Simulation summary

Al6Cu2NiPt in Cm, no. 8 | DFT (PBEsol) | N(E) within ~0.4 eV of EF: 0.222 states/eV per atom